ZnCu₂SiTe₂S₂(100) surface (C2) by r2SCAN+rVV10 -> E_surf 0.51 J m-2